Compound & Space group & System & Functional & Remark & Result \\
\hline
monoclinic C7 Y4 & P2$_{1}$/c, monoclinic & C vacancy (V$_{\mathrm{C}}$), atomic position 4e: 0.21, 0.12, 0.95 & r2SCAN with HSE06 band edges & further charges may be stable & (2+/3+) level relative to the valence band maximum 0.31 eV; (2+/3+) level's depth below the conduction band minimum 0.87 eV \\
cubic BaSnO$_{3}$ & - & Sn interstitial (Sn$_{\mathrm{i}}$) & DFT-HSE06 & further charges may be stable & (0/+) level relative to the valence band maximum 2.51 eV; (0/+) level's depth below the conduction band minimum 0.00 eV \\